Computed values

* La4AgAl (space group P21/m): r2SCAN volume 30.7 Å³/atom
* MgScInSe$_{3}$ (space group #63): r2SCAN+rVV10 electron mass (along a) 0.57 m_e, electron mass (along b) 0.84 m_e, electron mass (along c) 1.4 m_e
* SrCa$_{2}$WN$_{4}$ (space group #31): r2SCAN formation energy -1.24 eV/atom
* Pd3Au3Te8 (space group R-3m): r2SCAN+rVV10 unscreened plasma energy of free electrons 3.03 eV, lowest plasmon 15.97 eV, plasmonic quality −ε1/ε2 at 633 nm 0.09, sunlight absorbed by an opaque piece 40 %, daylight through a 10 nm film 29 %, width of hyperbolic range 0.00 eV
* FeIr$_{3}$ (space group #47): r2SCAN sizes of spin moments (with spin-orbit coupling, Fe) 3.10 μB
* BaMg$_{2}$PtAg (space group #107): r2SCAN formation energy -0.52 eV/atom
* La2RhPd3As4 (space group P-4m2): r2SCAN unscreened plasma energy of free electrons 3.55 eV, least unscreened plasma energy over polarisations 2.71 eV, lowest plasmon 13.65 eV, sunlight absorbed by an opaque piece 46 %, daylight through a 10 nm film 32 %, width of hyperbolic range 0.00 eV
* octalithium stannate (space group #148): r2SCAN gap slope with pressure 71.4 meV/GPa, computed gap slope with log volume -7.36 eV, computed least direct gap slope with log volume -7.19 eV, hydrostatic bulk modulus 103 GPa
* NiRhSn4 (space group I4/mcm): r2SCAN field gradient Vzz (Ni) -2.19 ×10²¹ V/m², field gradient's asymmetry (Ni) 0.00, quadrupole coupling size (Ni) 8.56 MHz, highest NQR line (Ni) 4.28 MHz, field gradient Vzz (Rh) -0.72 ×10²¹ V/m², field gradient's asymmetry (Rh) 0.00
* Sn$_{2}$SbTe (space group #166): r2SCAN+rVV10 reflectance (450 nm) 78 %, reflectance (550 nm) 73 %, reflectance (633 nm) 71 %, reflectance (650 nm) 72 %
* Ca$_{2}$MgSbN (space group #123): r2SCAN formation energy -1.11 eV/atom
* BaMnF$_{5}$ (space group #19): r2SCAN+U shifted to the HSE06 gap refractive index at long wavelengths 1.58, electronic permittivity 2.50, refractive index at 589 nm 1.60, birefringence at long wavelengths 0.031, birefringence at 589 nm 0.038, Abbe number 37